formula & case & functional & remark & result \\
\hline
amorphous Ga$_{2}$O$_{3}$ (a-Ga$_{2}$O$_{3}$) & O atom (bonded to 3 Ga; 2.68 Å from the defect) (the higher in coupling of 2 such) at an O vacancy with one H 2.5 Å away (charge -1; as H on metal; the missing O was bonded to 3 Ga; the metals nearest to the vacant site are Ga at 1.1 Å, Ga at 1.6 Å, Ga at 2.5 Å, Ga at 3.1 Å and Ga at 3.4 Å) & HSE06 on r2SCAN geometries & such values missed their lab check; a learned potential made the glass; metals trap two of the electrons & ¹⁷O quadrupole coupling constant (C_Q) 5.44 MHz \\
amorphous In-Zn-O with In:Zn = 1:2 & O atom (bonded to 1 In and 2 Zn at 1.92 to 2.15 Å), defect-free quenched configuration #7 & HSE06 on r2SCAN geometries & such values missed their lab check; a learned potential made the glass & ¹⁷O quadrupole coupling constant (C_Q) 4.64 MHz \\
a-InGaZnO (In:Ga:Zn = 3:2:1) & O atom (bonded to 2 In and 2 Zn; to 2 In, 1 Ga and 2 Zn without the defect; 3.25 Å from the defect) at interstitial H (charge +1; as a hydroxyl; nearest metals In at 2.5 Å, Zn at 2.5 Å, Zn at 2.8 Å, In at 2.9 Å and In at 3.0 Å) & LAK on r2SCAN geometries & such values missed their lab check; a learned potential made the glass & ¹⁷O quadrupole coupling constant (C_Q) -1.18 MHz \\
amorphous In-Ga-Zn oxide (In:Ga:Zn = 2:1:3) & O atom (bonded to 3 In; 3.69 Å from the defect) at interstitial H (charge +1; as a hydroxyl; nearest metals Zn at 2.4 Å, Zn at 2.5 Å, Zn at 2.6 Å, Ga at 2.9 Å and Zn at 3.2 Å) & LAK on r2SCAN geometries & such values missed their lab check; a learned potential made the glass; includes a lasting rearrangement of the glass & ¹⁷O quadrupole coupling constant (C_Q) 3.56 MHz \\
amorphous In-Ga-O with In:Ga = 1:2 & O atom (bonded to 3 Ga at 1.84 to 1.88 Å), defect-free quenched configuration #4 & HSE06 on r2SCAN geometries & such values missed their lab check; a learned potential made the glass & ¹⁷O quadrupole coupling constant (C_Q) 5.91 MHz \\
a-InGaZnO (In:Ga:Zn = 3:1:2) & O atom (bonded to 1 In and 3 Zn; 2.91 Å from the defect) at an O vacancy holding one H (charge -1; as H on metal; the missing O was bonded to 1 In and 2 Zn; nearest metals Zn at 1.8 Å, Zn at 2.0 Å, In at 2.1 Å, In at 3.3 Å and Ga at 3.4 Å) & r2SCAN & such values missed their lab check; a learned potential made the glass; it may ionize in a larger cell; metals trap two of the electrons, and in HSE06 such forms are almost never as stable as charge +1 & ¹⁷O quadrupole coupling constant (C_Q) 2.69 MHz; electric-field-gradient (EFG) asymmetry η 0.86 \\
amorphous In-Zn-O with In:Zn = 2:1 & O atom (bonded to 3 In and 1 Zn; 2.77 Å from the defect) at an O vacancy (charge +2; the missing O was bonded to 4 In; nearest metals In at 2.4 Å, In at 2.5 Å, In at 2.5 Å, In at 2.7 Å and Zn at 3.5 Å) & HSE06 on r2SCAN geometries & such values missed their lab check; a learned potential made the glass & ¹⁷O quadrupole coupling constant (C_Q) -3.39 MHz \\
melt-quenched amorphous InGaZnO$_{4}$ (quench rate 3 K/ps) & O atom (bonded to 4 In; 3.78 Å from the defect) at an O vacancy (charge 0; the missing O was bonded to 2 In and 2 Zn; nearest metals In at 1.9 Å, In at 1.9 Å, Zn at 2.2 Å, Zn at 2.3 Å and Ga at 3.4 Å) & LAK on r2SCAN geometries & such values missed their lab check; a learned potential made the glass & ¹⁷O quadrupole coupling constant (C_Q) 1.37 MHz \\
amorphous In2O3 & O atom (bonded to 4 In at 2.14 to 2.20 Å), defect-free, quenched sample 5 & r2SCAN & such values missed their lab check; a learned potential made the glass & ¹⁷O quadrupole coupling constant (C_Q) -1.65 MHz; electric-field-gradient (EFG) asymmetry η 0.24 \\
a-InGaZnO (In:Ga:Zn = 4:1:1) & O atom (bonded to 4 In; to 5 In without the defect; 3.26 Å from the defect) at an O vacancy (charge 0; the missing O was bonded to 3 In and 2 Zn; nearest metals In at 1.5 Å, In at 2.3 Å, In at 2.4 Å, Zn at 2.4 Å and Zn at 2.5 Å) & r2SCAN & such values missed their lab check; a learned potential made the glass & ¹⁷O quadrupole coupling constant (C_Q) -2.37 MHz; electric-field-gradient (EFG) asymmetry η 0.38 \\
amorphous In-Zn-O with In:Zn = 1:5 & O atom (bonded to 1 In and 3 Zn; to 1 In and 2 Zn without the defect; 2.98 Å from the defect) at an O vacancy (charge 0; the missing O was bonded to 2 In and 2 Zn; nearest metals In at 1.7 Å, Zn at 1.9 Å, Zn at 2.1 Å, In at 2.9 Å and Zn at 3.2 Å) & HSE06 on r2SCAN geometries & such values missed their lab check; a learned potential made the glass; it may ionize in a larger cell; the sign means little, as η is near 1 & ¹⁷O quadrupole coupling constant (C_Q) -1.39 MHz \\
amorphous Ga-Zn-O with Ga:Zn = 1:1 & O atom (bonded to 4 Zn; 2.58 Å from the defect) at interstitial H (charge +1; as a hydroxyl; nearest metals Zn at 2.2 Å, Ga at 2.3 Å, Zn at 2.4 Å, Zn at 2.6 Å and Ga at 2.6 Å) & LAK on r2SCAN geometries & such values missed their lab check; a learned potential made the glass; the sign means little, as η is near 1 & ¹⁷O quadrupole coupling constant (C_Q) 2.00 MHz \\
amorphous In-Ga-Zn oxide (In:Ga:Zn = 1:4:1) & O atom (bonded to 3 Ga at 1.84 to 2.00 Å), defect-free, quenched sample 3 & HSE06 on r2SCAN geometries & such values missed their lab check; a learned potential made the glass & ¹⁷O quadrupole coupling constant (C_Q) 5.46 MHz \\
a-InGaZnO (In:Ga:Zn = 2:1:2) & O atom (bonded to 2 Ga and 2 Zn; 2.37 Å from the defect) at interstitial H (charge -1; as H on metal; nearest metals Zn at 1.6 Å, Ga at 1.8 Å, In at 2.8 Å, In at 3.1 Å and In at 3.3 Å) & LAK on r2SCAN geometries & such values missed their lab check; a learned potential made the glass; usually not the lowest form at this charge; the sign means little, as η is near 1 & ¹⁷O quadrupole coupling constant (C_Q) -3.08 MHz \\
a-InGaZnO (In:Ga:Zn = 1:1:4) & O atom (bonded to 1 In, 1 Ga and 1 Zn; 3.54 Å from the defect) at an O vacancy (charge 0; the missing O was bonded to 1 In and 2 Zn; nearest metals Zn at 1.6 Å, Zn at 1.7 Å, In at 1.8 Å, Zn at 2.8 Å and In at 3.0 Å) & LAK on r2SCAN geometries & such values missed their lab check; a learned potential made the glass & ¹⁷O quadrupole coupling constant (C_Q) 4.25 MHz \\
amorphous In-Ga-Zn oxide (In:Ga:Zn = 10:1:1) & O atom (bonded to 2 In and 1 Ga; 2.63 Å from the defect) at an O vacancy with one H 2.3 Å away (charge -1; as H on metal; the missing O was bonded to 3 In; the metals nearest to the vacant site are In at 1.5 Å, In at 1.9 Å, In at 2.3 Å, In at 3.1 Å and In at 3.5 Å) & HSE06 on r2SCAN geometries & such values missed their lab check; a learned potential made the glass; it may ionize in a larger cell; metals trap two of the electrons, and in HSE06 such forms are almost never as stable as charge +1 & ¹⁷O quadrupole coupling constant (C_Q) -4.74 MHz \\
amorphous In-Ga-O with In:Ga = 2:1 & O atom (bonded to 3 In; 2.72 Å from the defect) at an O vacancy with one H 4.3 Å away (charge -1; as H on metal; the missing O was bonded to 2 In and 1 Ga; the metals nearest to the vacant site are In at 1.8 Å, In at 2.0 Å, In at 2.2 Å, In at 2.3 Å and In at 3.8 Å) & LAK on r2SCAN geometries & such values missed their lab check; a learned potential made the glass; it may ionize in a larger cell; metals trap two of the electrons, and in HSE06 such forms are almost never as stable as charge +1 & ¹⁷O quadrupole coupling constant (C_Q) 5.59 MHz \\
a-InGaZnO (In:Ga:Zn = 3:1:1) & O atom (bonded to 3 In and 1 Zn; 3.05 Å from the defect) at an O vacancy with one H 2.2 Å away (charge -1; as H on metal; the missing O was bonded to 2 In and 1 Zn; the metals nearest to the vacant site are In at 1.6 Å, Zn at 1.7 Å, In at 2.4 Å, Ga at 3.3 Å and In at 3.5 Å) & r2SCAN & such values missed their lab check; a learned potential made the glass; it may ionize in a larger cell; metals trap two of the electrons, and in HSE06 such forms are almost never as stable as charge +1 & ¹⁷O quadrupole coupling constant (C_Q) -3.46 MHz; electric-field-gradient (EFG) asymmetry η 0.70 \\
amorphous Ga-Zn-O with Ga:Zn = 2:1 & O atom (bonded to 2 Ga and 1 Zn; 3.09 Å from the defect) at an O vacancy (charge 0; the missing O was bonded to 3 Ga; nearest metals Ga at 1.4 Å, Ga at 1.9 Å, Ga at 2.7 Å, Zn at 3.2 Å and Ga at 3.5 Å) & r2SCAN & such values missed their lab check; a learned potential made the glass & ¹⁷O quadrupole coupling constant (C_Q) 5.05 MHz; electric-field-gradient (EFG) asymmetry η 0.73 \\
amorphous Ga-Zn oxide (Ga:Zn = 5:1) & O atom (bonded to 3 Ga; 2.80 Å from the defect) at an O vacancy (charge +2; the missing O was bonded to 3 Ga; nearest metals Ga at 2.0 Å, Ga at 2.1 Å, Ga at 2.7 Å, Ga at 2.7 Å and Zn at 3.2 Å) & LAK on r2SCAN geometries & such values missed their lab check; a learned potential made the glass & ¹⁷O quadrupole coupling constant (C_Q) 5.86 MHz \\
a-InGaZnO (In:Ga:Zn = 2:3:1) & O atom (bonded to 1 In, 1 Ga and 1 Zn; to 2 In, 1 Ga and 1 Zn without the defect; 2.81 Å from the defect) at an O vacancy holding two H (charge 0; as two H on metals; the missing O was bonded to 1 In and 2 Ga; nearest metals Ga at 2.0 Å, In at 2.1 Å, Ga at 2.5 Å, In at 3.0 Å and Ga at 3.4 Å) & LAK on r2SCAN geometries & such values missed their lab check; a learned potential made the glass & ¹⁷O quadrupole coupling constant (C_Q) -3.14 MHz \\
amorphous In-Zn-O with In:Zn = 1:1 & O atom (bonded to 2 In and 2 Zn; 2.90 Å from the defect) at an O vacancy with one H 2.0 Å away (charge -1; as H on metal; the missing O was bonded to 3 In and 1 Zn; the metals nearest to the vacant site are Zn at 1.5 Å, In at 2.0 Å, In at 2.3 Å, In at 2.8 Å and In at 3.0 Å) & LAK on r2SCAN geometries & such values missed their lab check; a learned potential made the glass; it may ionize in a larger cell; metals trap two of the electrons, and in HSE06 such forms are almost never as stable as charge +1; the sign means little, as η is near 1 & ¹⁷O quadrupole coupling constant (C_Q) -3.04 MHz \\
a-InGaZnO (In:Ga:Zn = 1:3:2) & O atom (bonded to 2 Ga and 2 Zn; to 1 In, 2 Ga and 1 Zn without the defect; 3.08 Å from the defect) at interstitial H (charge -1; as H on metal; nearest metals In at 1.8 Å, In at 2.3 Å, Ga at 2.4 Å, Ga at 2.7 Å and Ga at 3.1 Å) & HSE06 on r2SCAN geometries & such values missed their lab check; a learned potential made the glass; usually not the lowest form at this charge; includes a lasting rearrangement of the glass & ¹⁷O quadrupole coupling constant (C_Q) -3.57 MHz \\
amorphous Ga-Zn-O with Ga:Zn = 1:5 & O atom (bonded to 2 Ga and 1 Zn at 1.83 to 2.01 Å), defect-free quenched configuration #4 & r2SCAN & such values missed their lab check; a learned potential made the glass & ¹⁷O quadrupole coupling constant (C_Q) 5.03 MHz; electric-field-gradient (EFG) asymmetry η 0.72 \\